r²SCAN gives magnesium at a Σ5 coincidence-site-lattice symmetric tilt boundary in fcc Cu, (310) plane and [001] tilt axis (segregant areal density 1.24 nm^-2) (remark: this method missed its lab check) a most negative segregation energy among the sites, from the most stable site in bulk Cu (negative = attractive) of -0.93 eV.